DFT results

crystal  space group  functional  result
ZnCoGeO4  P4_122, No. 91  HSE06  calculated least direct gap 3.46 eV
Ca3Te2Se  Immm  r2SCAN+rVV10 shifted to the HSE06 gap  refractive index at 589 nm (along a) 2.54; refractive index at 589 nm (along b) 2.53; refractive index at 589 nm (along c) 2.54